[r2SCAN meta-GGA] BeCdZnSe3 in No. 44, -2.4% axial strain in the [010] direction: computed band gap = 1.84 eV